Computed values

titanium disilicide (TiSi$_{2}$) (Cmcm), S$_{i}$ center, alternative low-energy site, S coordinated by 2 Si and 3 Ti, 1.13 Å from the nearest ideal Si position, with host Si displaced off-lattice / r²SCAN+rVV10 on rescaled r²SCAN geometries (remark: not checked against measurements) / ΔE without ZPE vs. the lowest-energy r2SCAN site (S next to 3 Si and 2 Ti): 0.04 eV
iridium(IV) oxide (IrO$_{2}$) (P4$_{2}$/mnm), Cl$_{i}$ center, a further low-energy defect structure, host O dislodged to an off-lattice position by Cl taking its site, 3 Ir and 4 O around the Cl atom, which lies 0.26 Å from the closest ideal O site / RPBE on rescaled r²SCAN geometries (remark: not checked against measurements) / relative energy E$_{rel}$ with respect to the site most favoured by r2SCAN (Cl with 3 Ir and 2 O neighbours, host O pushed off its lattice site, no zero-point correction): -0.06 eV